Task: estimate the r2SCAN meta-GGA result for Zr on Si's site next to interstitial Li in alpha-quartz SiO2 (P3221) (charge +1) (remark: such values missed their lab check).
Answer: average change in oxygen 1s binding energy from its perfect-crystal value for 2 atoms 1.4 Å from the defect center (initial-state approximation) 0.99 eV, average change in silicon 2p binding energy from its perfect-crystal value for 2 atoms 2.8 Å from the defect center (initial-state approximation) 0.69 eV, initial-state shift in O 1s core-electron binding energy (ΔCEBE) from its perfect-crystal value, for a single atom 2.9 Å from the defect center 0.57 eV, initial-state shift in O 1s core-electron binding energy (ΔCEBE) from its perfect-crystal value, for a single atom 3.0 Å from the defect center 0.54 eV, average change in oxygen 1s binding energy from its perfect-crystal value for 2 atoms 3.2 Å from the defect center (initial-state approximation) 1.40 eV and average change in oxygen 1s binding energy from its perfect-crystal value for 2 atoms 3.6 Å from the defect center (initial-state approximation) 0.78 eV

Task: estimate the r2SCAN meta-GGA result for a vacant indium site next to zirconium replacing indium in bixbyite In2O3 (charge -2, on the In site with 6 O at 2.18 Å and the In site with 6 O at 2.13 to 2.23 Å) (remark: such values missed their lab check).
Answer: initial-state shift in O 1s core-electron binding energy (ΔCEBE) from its perfect-crystal value, for a single atom 3.2 Å from the defect center -0.64 eV, initial-state shift in O 1s core-electron binding energy (ΔCEBE) from its perfect-crystal value, for a single atom 3.7 Å from the defect center -0.54 eV and average change in oxygen 1s binding energy from its perfect-crystal value for 2 atoms 3.9 Å from the defect center (initial-state approximation) -1.59 eV

Q: What does r2SCAN meta-GGA give for fluorine replacing oxygen in β-Ga2O3 (charge +1, on the O site with 3 Ga at 1.84 to 1.94 Å) (remark: such values missed their lab check)?
A: The initial-state shift in O 1s core-electron binding energy (ΔCEBE) from its perfect-crystal value, for a single atom 2.7 Å from the defect center is 0.67 eV, the average change in oxygen 1s binding energy from its perfect-crystal value for 2 atoms 2.8 Å from the defect center (initial-state approximation) is 0.49 eV, the average initial-state O 1s core-level shift (CLS, binding-energy scale) from pristine bulk for 2 atoms in the shell 2.9 Å from the defect center, lower in value of the shell's 2 environments is 0.44 eV, the initial-state O 1s core-level binding energy shift relative to the pristine crystal, averaged over 2 atoms at 2.9 Å from the defect center (higher value of 2 inequivalent site types at that distance) is 0.53 eV, the average initial-state O 1s core-level shift (CLS, binding-energy scale) from pristine bulk for 2 atoms in the shell 3.0 Å from the defect center, lower in value of the shell's 2 environments is 0.30 eV and the initial-state O 1s core-level binding energy shift relative to the pristine crystal, averaged over 2 atoms at 3.0 Å from the defect center (higher value of 2 inequivalent site types at that distance) is 0.39 eV.

Q: What does r2SCAN meta-GGA give for vanadium replacing aluminum in alpha-Al2O3 (No. 167) (charge +2) (remark: such values missed their lab check)?
A: The average change in oxygen 1s binding energy from its perfect-crystal value for 3 atoms 1.8 Å from the defect center (initial-state approximation) is 2.44 eV, the average change in oxygen 1s binding energy from its perfect-crystal value for 3 atoms 2.0 Å from the defect center (initial-state approximation) is 1.48 eV and the average change in oxygen 1s binding energy from its perfect-crystal value for 3 atoms 3.2 Å from the defect center (initial-state approximation) is 0.87 eV.

Q: What does r2SCAN meta-GGA give for fluorine replacing oxygen next to aluminum replacing gallium in GaInO4Zn (No. 10) (Ga and Zn ordered in rows, charge +1, on the O site with 1 Ga at 1.94 Å and 3 In at 2.21 to 2.23 Å) (remark: such values missed their lab check)?
A: The average change in oxygen 1s binding energy from its perfect-crystal value for 2 atoms 2.0 Å from the defect center (initial-state approximation) is 0.10 eV, the initial-state shift in O 1s core-electron binding energy (ΔCEBE) from its perfect-crystal value, for a single atom 2.1 Å from the defect center is -0.01 eV, the initial-state shift in O 1s core-electron binding energy (ΔCEBE) from its perfect-crystal value, for a single atom 2.9 Å from the defect center is 0.53 eV, the average change in oxygen 1s binding energy from its perfect-crystal value for 2 atoms 3.7 Å from the defect center (initial-state approximation) is 0.53 eV and the initial-state shift in O 1s core-electron binding energy (ΔCEBE) from its perfect-crystal value, for a single atom 3.8 Å from the defect center is 0.49 eV.

Q: What does r2SCAN meta-GGA give for iridium replacing hafnium in monoclinic HfO2 (No. 14) (charge -3) (remark: such values missed their lab check)?
A: The initial-state O 1s BE shift vs. pristine bulk (one atom at 2.0 Å from the defect center, lower-valued of 2 distinct environments there) is -0.48 eV, the initial-state O 1s core-level shift (CLS, binding-energy scale) from pristine bulk for one atom in the shell 2.0 Å from the defect center, higher in value of the shell's 2 site classes is -0.42 eV, the initial-state O 1s BE shift vs. pristine bulk (one atom at 2.1 Å from the defect center, lower-valued of 2 distinct environments there) is -0.43 eV, the initial-state O 1s core-level shift (CLS, binding-energy scale) from pristine bulk for one atom in the shell 2.1 Å from the defect center, higher in value of the shell's 2 site classes is -0.30 eV, the initial-state O 1s core-level binding energy shift relative to pristine bulk for an atom 3.1 Å from the defect center (3rd highest value among 3 inequivalent site types at that distance) is -1.19 eV and the initial-state ΔEB(O 1s) w.r.t. perfect crystal (one atom at r = 3.1 Å from defect center, 2nd highest value of 3 site types at this r) is -1.13 eV.

Task: estimate the r2SCAN meta-GGA result for F on O's site next to Mg on Zn's site in wurtzite ZnO (P63mc) (charge +1) (remark: such values missed their lab check).
Answer: average change in oxygen 1s binding energy from its perfect-crystal value for 3 atoms 2.4 Å from the defect center (initial-state approximation) 0.16 eV, initial-state shift in O 1s core-electron binding energy (ΔCEBE) from its perfect-crystal value, for a single atom 3.0 Å from the defect center 0.54 eV, average change in oxygen 1s binding energy from its perfect-crystal value for 2 atoms 3.4 Å from the defect center (initial-state approximation) 0.53 eV and average change in oxygen 1s binding energy from its perfect-crystal value for 2 atoms 3.9 Å from the defect center (initial-state approximation) 0.54 eV

Task: estimate the r2SCAN meta-GGA result for an interstitial hydrogen atom next to carbon replacing oxygen in HfO4Zr (No. 7) (polar orthorhombic phase, Hf and Zr in alternate (001) planes, charge +3, on the O site with 2 Zr at 2.04 to 2.16 Å and 1 Hf at 2.13 Å) (remark: such values missed their lab check).
Answer: initial-state shift in O 1s core-electron binding energy (ΔCEBE) from its perfect-crystal value, for a single atom 3.0 Å from the defect center 0.49 eV, initial-state shift in O 1s core-electron binding energy (ΔCEBE) from its perfect-crystal value, for a single atom 3.1 Å from the defect center 0.39 eV, initial-state shift in O 1s core-electron binding energy (ΔCEBE) from its perfect-crystal value, for a single atom 3.4 Å from the defect center 0.43 eV, initial-state shift in O 1s core-electron binding energy (ΔCEBE) from its perfect-crystal value, for a single atom 3.8 Å from the defect center 0.66 eV, initial-state shift in O 1s core-electron binding energy (ΔCEBE) from its perfect-crystal value, for a single atom 4.0 Å from the defect center 0.79 eV and initial-state shift in O 1s core-electron binding energy (ΔCEBE) from its perfect-crystal value, for a single atom 4.9 Å from the defect center 0.62 eV

Task: estimate the r2SCAN meta-GGA result for interstitial oxygen next to germanium replacing zirconium in monoclinic O2Zr (No. 14) (charge -2, on the O site with 3 Zr at 2.05 to 2.16 Å) (remark: such values missed their lab check).
Answer: initial-state shift in O 1s core-electron binding energy (ΔCEBE) from its perfect-crystal value, for a single atom 1.3 Å from the defect center -1.14 eV, initial-state shift in O 1s core-electron binding energy (ΔCEBE) from its perfect-crystal value, for a single atom 1.6 Å from the defect center -1.14 eV, initial-state shift in O 1s core-electron binding energy (ΔCEBE) from its perfect-crystal value, for a single atom 2.0 Å from the defect center 0.28 eV, initial-state shift in O 1s core-electron binding energy (ΔCEBE) from its perfect-crystal value, for a single atom 2.1 Å from the defect center 0.33 eV, initial-state shift in O 1s core-electron binding energy (ΔCEBE) from its perfect-crystal value, for a single atom 2.7 Å from the defect center 0.16 eV and initial-state shift in O 1s core-electron binding energy (ΔCEBE) from its perfect-crystal value, for a single atom 2.9 Å from the defect center -0.61 eV

Q: What does r2SCAN meta-GGA give for Ge on La's site in hexagonal La2O3 (P-3m1) (charge -1) (remark: such values missed their lab check)?
A: The average change in oxygen 1s binding energy from its perfect-crystal value for 2 atoms 1.9 Å from the defect center (initial-state approximation) is 0.43 eV, the initial-state shift in O 1s core-electron binding energy (ΔCEBE) from its perfect-crystal value, for a single atom 2.1 Å from the defect center is 0.42 eV, the initial-state O 1s BE shift vs. pristine bulk (one atom at 3.2 Å from the defect center, lower-valued of 2 distinct environments there) is -0.45 eV, the initial-state O 1s core-level binding energy shift relative to the pristine crystal, averaged over 2 atoms at 3.2 Å from the defect center (higher value of 2 inequivalent site types at that distance) is -0.34 eV, the initial-state shift in O 1s core-electron binding energy (ΔCEBE) from its perfect-crystal value, for a single atom 3.4 Å from the defect center is -0.10 eV and the initial-state shift in O 1s core-electron binding energy (ΔCEBE) from its perfect-crystal value, for a single atom 3.8 Å from the defect center is -0.40 eV.